Computed values

When the recoil ejection of SiCl from the surface of OH/H-terminated Si(100)-(2×1) (one of each per dimer, all OH on the same side of the row) after replacement of 0.8 OH per nm² by Cl (SiCl group with 3 Si–Si bonds to the solid and its Si at 2.10 Å below the outermost atom, launched as a whole along the outward normal, 1.18 nm² surface cell, T = 0 K) is calculated with r2SCAN molecular dynamics (remark: not checked against measurements), the estimated kinetic energy of outward center-of-mass motion of escaped SiCl for a recoil of 10.16 eV is 0.35 eV and the estimated kinetic energy of outward center-of-mass motion of escaped SiCl for a recoil of 11.56 eV is 2.45 eV.

We ran r2SCAN ΔSCF on r2SCAN+rVV10 geometries on a surface Hf atom (bonded to 6 O, and to F of the adsorbate; 1.1 Å below the adsorbate-free surface's top heavy atom) beside reacted MoF6 (split into F5MoO (with O from the slab, on Hf) and F (on Hf)) on hydroxylated monoclinic HfO2(001) surface (7.6 bridging OH/nm²) (coverage 0.95 × 10¹⁴ cm⁻²) (remark: its lab check passed, but had no case like this; its calibration, in a metal, may not carry over; other products may be lower; less sure for a transition metal in a compound) and found that its Hf 4f7/2 core ionization energy (relative to the vacuum level of the surface with no adsorbate, calibrated using one experimental peak) is 21.40 eV.

We ran r2SCAN molecular dynamics on one impact of a neutral 35 eV Ar atom on initially bare Cu(111) after adding 9.1 Cl per nm² (impinging along the normal, 0.1 Å off the middle of the widest gap between top atoms, lateral distances 0.09 Å to Cu sitting 0.5 Å below the top and 1.39 Å to Cu sitting 2.5 Å below the top, 0 K slab, depths referenced to the host's top atom (positive below, negative above)) (remark: one trajectory, not a mean) and found that its potential energy gain after 38.1 fs is 12.52 eV, its potential energy gain after 54.5 fs is 8.23 eV, its potential energy gain after 69.4 fs is 16.15 eV, its potential energy gain after 84.1 fs is 14.75 eV, its potential energy gain after 98.6 fs is 17.41 eV and its potential energy gain after 113.1 fs is 19.29 eV.

When a complex of an In-site vacancy and Sn incorporated on the In sublattice in bixbyite indium oxide (In sites: CN = 6 to O, d_avg = 2.18 Å, and CN = 6 to O, d_avg = 2.19 Å, M = 1 μB (q = -1), 0 μB (q = -2), metastable at q = -2) is calculated with hybrid DFT (HSE06) (remark: one charge is never the lowest (negative U); the host also self-traps holes; such values missed their lab check), the free-to-bound emission linewidth at 0 K (hole capture in charge state -2) is 0.37 eV.

We ran DFT (r2SCAN) on an ordered alloy with Al on 1 of 16 Ge sites in Ge [Fd-3m] (neutral Ge15Al cell of symmetry F-43m, in tension along [111], other stresses relaxed) and found that its separation of the neighboring germanium atoms pulled apart most under tensile loading to 12.5% strain is 2.726 Å, its separation of the neighboring germanium atoms pulled apart most under tensile loading to 15% strain is 2.803 Å, its separation of the neighboring germanium atoms pulled apart most under tensile loading to 17.5% strain is 2.889 Å, its separation of the neighboring germanium atoms pulled apart most under tensile loading to 18.6% strain is 2.935 Å, its separation of the neighboring germanium atoms pulled apart most under tensile loading to 20% strain is 2.994 Å and its separation of the neighboring germanium atoms pulled apart most under tensile loading to 22.5% strain is 3.117 Å.

When HF adsorbed on Al/Ru-terminated RuAl(110) is calculated with rev-vdW-DF2 (remark: this method missed its lab check), the adsorption energy E_ads (negative = bound) is -0.26 eV.

When the splitting of surface-bound MoO2Br2 into adsorbed MoOBr2 and one oxygen adatom on the silicon-terminated (110) face of Mo3Si precovered with 7.4 bromine atoms per square nanometer (slab cell with a surface area of 1.35 nm²) is calculated with RPBE//rev-vdW-DF2 (remark: the layer rearranges into a higher form than its reference, and a lower one may exist; no saddle, and the path may rise further; the reactant is unbound in this method, so this means little), the barrier along the proposed path, relative to the adsorbed reactant is 2.84 eV.

When interstitial B atom in a symmetric Ru(0001)/amorphous Al2O3/Ru(0001) structure (at interface 1, 1.5 Å away from the last atomic plane of the electrode, 10.5×10¹³ cm⁻²) is calculated with hybrid DFT (HSE06) (remark: one site in one model; run without spin; only its sign was checked against measurements), the ΔΦB,n (> 0 when the effective work function increases) is 0.00 eV.

We ran B3LYP-D4/C-PCM on the second transition state in the aqueous cleavage of the Ge-Ge bond of Ge(GeH3)(OH)2-GeH3 (a cluster model of germanium) by HF2⁻ (2 further explicit waters, etchant at 1 mol/L, direct path with no adduct; at this point: 3 H transfers) and found that its Ge–Ge_LG distance (LG: leaving group) is 4.112 Å and its abs(ν_imag) is 1409 cm⁻¹.

When a surface O atom (bonded to 2 Ga, and to Si of the adsorbate; 0.2 Å above the adsorbate-free surface's top heavy atom) beside reacted SiMe2(NMe2)2 (split into C4H12NSi (on Ga and O) and C2H6N (on Ga)) on bare β-Ga2O3(010) (coverage 0.73 per nm²) is calculated with HSE06 ΔSCF on r2SCAN+rVV10 geometries (remark: its lab check passed, but had no case like this; the surface is metastable, as it has a lower form; other products may be lower), the O 1s core ionization energy (relative to the vacuum level of the surface with no adsorbate, calibrated using one experimental peak) is 537.52 eV and the oxygen 1s core-electron binding energy shift (ΔCEBE) from the same level in the substrate is 1.23 eV.

We ran RPBE ΔSCF on r2SCAN+rVV10 geometries on a C atom (bonded to 2 H and 2 C) of intact adsorbed CpH on pristine Rh(111) (coverage 1.01 × 10¹⁴ cm⁻²) (remark: not checked against measurements) and found that its core-level C 1s binding-energy shift (relative to C bonded to 2 H and 2 C in gaseous CpH, after adding the adsorbate-free surface's work function) is -1.71 eV.

When Ru_i diffusion in rhombohedral lanthanum aluminate [R-3c, #167] (path: the lowest for long-range travel, charge +1) is calculated with DFT (PBEsol) (remark: rough, as the host's stress is far from linear; a rival form or path lies close; the supercell may bias an open shell's anisotropy; an unconfirmed saddle; depends on the cell's size; not checked against measurements), the minimum eigenvalue of ΔPij = Pij(saddle) − ⟨Pij(ground state)⟩, averaged over orientations, P being the elastic dipole tensor (positive for expansion) is -8.6 eV, the ΔP2 (ΔP1 ≤ ΔP2 ≤ ΔP3), principal values of the saddle-point elastic dipole minus the orientation-averaged ground-state dipole, positive = expansive is 7.8 eV and the largest principal value of the saddle-point elastic dipole tensor relative to the orientationally averaged ground-state dipole tensor (positive for lattice expansion) is 16.4 eV.

When Br incorporated on the O sublattice in bixbyite scandium oxide is calculated with DFT (r2SCAN), the unpaired electron number in the q = +5 state is 0.0, the unpaired electron number in the q = +2 state is 1, the unpaired electron number in the q = +1 state is 0.0, the unpaired electron number in the q = 0 state is 1, the unpaired electron number in the q = -1 state is 0.0 and the μ_Br in the PAW sphere at defect charge state q = +2 is 0.21 μ_B.

When an O atom (of a hydroxyl; neighbours Zn at 2.06 Å (which has 4 O), In at 2.17 Å (5 O), In at 2.50 Å (6 O); H at 0.985 Å; 0.98 Å from the defect) at two interstitial H from a split H2 (charge 0; as one H on metal and a hydroxyl; the metals nearest to either H are Zn at 1.7 Å, Zn at 1.8 Å, Zn at 2.2 Å, In at 2.6 Å and In at 2.8 Å) in amorphous oxide with a metal composition of In:Ga:Zn = 2:1:3 is calculated with HSE06 ΔSCF on r2SCAN geometries (remark: a learned potential made the glass), the O 1s chemical shift in binding energy, referenced to the average of all O sites in the defect-free film is 1.55 eV.

We ran DFT (r2SCAN) on a Ga vacancy near the interface of SiO2 on the polar faces of Al0.25Ga0.75N (3.9 Å into the Al0.25Ga0.75N from interface 2, the N face, (000-1), of Al0.25Ga0.75N against SiO2, at a site bonded to 4 N, Fermi level at the VBM of Al0.25Ga0.75N, against α-Ga) (remark: one site in one model; a broken-symmetry spin state; not checked against measurements) and found that its formation energy for a defect charge of +1 is 7.15 eV.

When an O atom (neighbours Ga at 1.85 Å (which has 4 O), Ga at 1.86 Å (4 O), Zn at 2.03 Å (4 O); 3.43 Å from the defect) at an O vacancy (charge 0; the missing O was bonded to 1 In, 1 Ga and 1 Zn; nearest metals In at 1.3 Å, Ga at 1.7 Å, Zn at 3.2 Å, In at 3.4 Å and Zn at 3.5 Å) in amorphous oxide with a metal composition of In:Ga:Zn = 1:2:1 is calculated with LAK ΔSCF on r2SCAN geometries (remark: not checked against measurements; a learned potential made the glass; includes a lasting rearrangement of the glass), the O 1s chemical shift in binding energy, referenced to the average of all O sites in the defect-free film is 0.20 eV.

We ran optB88-vdW on rev-vdW-DF2 geometries on an ordered monolayer of the alcohol C12H26O (R-OH → RO* + ½ H2, R = dodecyl) on pristine Al(111) (1-molecule cell, 3.63 molecules/nm²) (remark: this kind of calculation missed its lab check; such changes were mostly too negative; noisy by about 0.05 eV; a thicker slab binds a little more weakly) and found that its Φ_coated − Φ_uncoated is -1.36 eV.

We ran DD-r2SCAN on a complex of Y incorporated on the Zr sublattice and Mg incorporated on the Zr sublattice in monoclinic zirconia [P2_1/c, #14] (charge-state-specific ground-state geometry) (remark: the pair may not be bound; its two charges lie on unlike sites or axes; not checked against measurements) and found that its trap level Et − Ev (-1/-3) is 1.92 eV, its d(ET − EV)/dp, -1/-3 level is 8 meV/GPa and its pressure coefficient of EC − ε(-1/-3) is -6 meV/GPa.

We ran HSE06 on r2SCAN geometries on a Zn atom (neighbours O at 1.87, 1.94, 1.98 and 2.01 Å; nearest metal In at 3.05 Å; 2.19 Å from the defect) at an O vacancy (charge +2; the missing O was bonded to 2 In, 1 Ga and 1 Zn; nearest metals Zn at 2.2 Å, Ga at 2.3 Å, In at 2.5 Å, In at 2.5 Å and Ga at 3.2 Å) in amorphous oxide with a metal composition of In:Ga:Zn = 4:1:1 (remark: such values missed their lab check; a learned potential made the glass; includes a lasting rearrangement of the glass) and found that its nuclear quadrupole coupling constant C_Q of ⁶⁷Zn is -21.8 MHz and its ηQ is 0.76.

We ran PBEsol on r2SCAN geometries on Ta diffusion by exchange with a vacancy in cubic rhodium aluminide [Pm-3m, #221] (substitutional on the Al site, paired with V_Al) (remark: not checked against measurements; may not be converged with the cell's size) and found that its solute–vacancy binding energy (positive = attractive) is 0.23 eV.

We ran DFT-LDA on Be/Si co-substituted GaN in the layered hexagonal phase, kept flat, with cation-site fractions of 8.33% and 8.33%, respectively (unstressed, disorder represented by a single Ga40Be4Si4N48 quasirandom cell) (remark: not checked against measurements) and found that its E − Ewz is 449.4 meV per formula unit.

We ran DFT (r2SCAN) on P trapped at a vacancy of Ir in IrSi [Pnma] (P next to 5 Ir, one Si atom moved from its own site to a site of Ir) (remark: rough, from a coarse k-mesh) and found that its trace of the relaxation volume tensor is 4.2 Å³.

When the reactant complex of the gas-phase insertion Al(CH3)2Cl + SiHCl → Al(SiHClCH3)(CH3)Cl (singlet) is calculated with ωB97M-V//ωB97X-D3(BJ) (remark: not checked against measurements), the 298 K enthalpy referenced to the isolated reactants is -104.2 kJ/mol.

We ran DFT (PBEsol) on perovskite (CaTiO3)_8 containing 1 substitutional Ce at Ti positions (stress-free cell, P1, pseudocubic setting with a ≤ b ≤ c) (remark: the same calculation in r2SCAN+rVV10 missed its lab check; the cell is polar, so this may be a frozen ferroelectric's response) and found that its frequency of the a-polarised soft phonon is 106 cm⁻¹, its soft-mode frequency ωs in the b direction is 106 cm⁻¹, its wavenumber of the soft transverse optical phonon polarised along c is 116 cm⁻¹, its relative contribution of the soft mode to the lattice dielectric constant along a is 0.17, its b-axis soft-mode contribution normalized to the b-axis ionic dielectric constant is 0.17 and its fraction of the c-axis ionic permittivity due to the soft mode is 0.12.